{"compound": "cubic HfTa", "space_group": "Pm-3m, cubic", "system": "(001)-plane biaxial strain: -1.5%", "method": "r2SCAN-L", "mean density of states in a window of roughly ±0.2 eV centred on EF [states/eV per atom]": 1.870, "Fermi-surface average of vF [10⁵ m/s]": 4.128, "mean in-plane stress σ∥ (positive = tensile) [GPa]": -0.118}
{"compound": "orthorhombic BaHfSe3", "space_group": "Amm2, orthorhombic", "method": "r²SCAN", "threshold energy for strong absorption (10 per micrometer) [eV]": 1.689, "reflectance (589 nm) [%]": 33.22, "n(589 nm)": 3.486, "absorption index k at 589 nm": 0.871, "n(193 nm)": 2.294, "absorption index k at 193 nm": 1.634}
{"compound": "fergusonite LaNbO4", "space_group": "C2/c", "system": "+0.75% shear strain between [100] and [010]", "method": "r²SCAN", "remark": "doubtful", "CBM effective mass [m_0]": 1.33}
{"compound": "LaAg2Ga2", "space_group": "I4/mmm", "method": "PBEsol+U+SOC", "mean density of states in a window of roughly ±0.2 eV centred on EF [states/eV per atom]": 0.558}
{"compound": "hexagonal close-packed nickel", "system": "under uniaxial strain of -1.5% in the [0001] direction", "method": "PBEsol+SOC", "calculated E_gap [eV]": 0.00, "observed": "unstrained Ni (Fm-3m): band gap = 0 eV (a metal, no gap)"}
{"compound": "Pt5Si", "space_group": "P-62m", "method": "AM05", "mean density of states in a window of roughly ±0.2 eV centred on EF [states/eV per atom]": 0.896}
{"compound": "monoclinic CdSnHg4Zn2Te8", "space_group": "Cm, monoclinic", "method": "PBEsol", "calculated E_gap [eV]": 0.00}
{"compound": "rhombohedral RuCu3Al3", "space_group": "R3m, rhombohedral", "method": "PET-OMat-S (machine-learned potential)", "modulus of rigidity (Hill average) [GPa]": 45.77, "Hill Young's modulus EH [GPa]": 122.2, "second-order elastic constant C11 [GPa]": 185.8, "second-order elastic constant C12 [GPa]": 95.45, "second-order elastic constant C13 [GPa]": 75.12, "second-order elastic constant C33 [GPa]": 250.8}
{"compound": "tetragonal CoAu4Mg3", "space_group": "I4/mmm, tetragonal", "method": "SevenNet-l3i5 (machine-learned potential)", "average volume per atom [Å³ per atom]": 17.4}
{"compound": "monoclinic Na4Y2ScInS8", "space_group": "C2/m, monoclinic", "method": "HSE06", "calculated minimum direct energy gap [eV]": 2.213, "mh* (harmonic average over directions) [m_0]": 0.566}
{"compound": "rhombohedral Ga3Al4P6As", "space_group": "R3m, rhombohedral", "system": "(0001)-plane biaxial strain: +1.2%", "method": "HSE06", "average volume per atom [Å³ per atom]": 21.1}
{"compound": "tetragonal VN (vanadium mononitride)", "space_group": "I4/mmm, tetragonal", "system": "in the unit cell of MnN", "method": "rMS-RPBEl", "mean density of states in a window of roughly ±0.4 eV centred on EF [states/eV per atom]": 0.928}
{"compound": "tetragonal LiCa2CuO4", "space_group": "P4/mmm, tetragonal", "method": "PBEsol+DMFT", "calculated E_gap [eV]": 1.45}
{"compound": "A15 Cr3Rh", "system": "(001)-plane biaxial strain: -0.5%", "method": "r²SCAN", "average volume per atom [Å³ per atom]": 12.0}
{"compound": "monoclinic Ag2InSeS2", "space_group": "Cc, monoclinic", "system": "(001)-plane biaxial strain: +2%", "method": "SOGGA", "remark": "doubtful: the average over energy may be far from the value at the Fermi level itself, and can even change the other way", "mean density of states in a window of roughly ±0.4 eV centred on EF [states/eV per atom]": 0.485}
{"compound": "tetragonal Ba3V2O7", "space_group": "I4/mmm, tetragonal", "system": "ferromagnetic", "method": "LDA", "mean density of states in a window of roughly ±0.4 eV centred on EF [states/eV per atom]": 0.371, "spin polarization ratio near the Fermi energy [%]": 14.76, "maximum site-projected spin moment [Bohr magnetons]": 0.304}
{"compound": "Y2Au6Al", "space_group": "C2/m", "method": "SG4", "average volume per atom [Å³ per atom]": 19.5}
{"compound": "triclinic CuCoCl3I", "space_group": "P1, triclinic", "method": "PBEsol", "mean density of states in a window of roughly ±0.2 eV centred on EF [states/eV per atom]": 0.767, "spin polarization ratio near the Fermi energy [%]": -71.73, "maximum site-projected spin moment [Bohr magnetons]": 2.457}
{"compound": "orthorhombic VAu2", "space_group": "Cmcm, orthorhombic", "system": "(010) biaxial strain, ε∥ = +3.6%, ε⊥ = 0", "method": "PBEsol", "⟨dNN⟩ [angstrom]": 2.775, "smallest first-neighbour distance of gold [angstrom]": 2.775, "longest Au bond length in the first coordination shell [angstrom]": 2.948}
{"compound": "orthorhombic NiCuSn8", "space_group": "C222, orthorhombic", "method": "r²SCAN", "mass per unit volume [g/cm³]": 7.622, "⟨dNN⟩ [angstrom]": 2.718, "unit-cell parameter a [angstrom]": 6.308, "b lattice parameter [angstrom]": 11.70, "c-axis length [angstrom]": 6.328, "avg. NN distance at the Cu site (8 neighbors) [angstrom]": 2.780}
{"compound": "Mn3N", "space_group": "P6322", "system": "-1.6% biaxial strain in the (10-10) plane", "method": "HSE06", "maximum site-projected spin moment [Bohr magnetons]": 3.459}
{"compound": "monoclinic CuAgGeS3", "space_group": "Cm, monoclinic", "system": "(001)-plane biaxial strain: -1.5%", "method": "LDA", "calculated E_gap [eV]": 0.00}
{"compound": "tetragonal Ir2CoAl4", "space_group": "P4/mmm, tetragonal", "system": "in the unit cell of Cu2CoAl4", "method": "WC", "magnetic moment per atom [Bohr magnetons per atom]": 0.04}
{"compound": "orthorhombic RhNiAgIn3", "space_group": "Amm2, orthorhombic", "system": "(001)-plane biaxial strain: +2%", "method": "r²SCAN", "average volume per atom [Å³ per atom]": 17.4}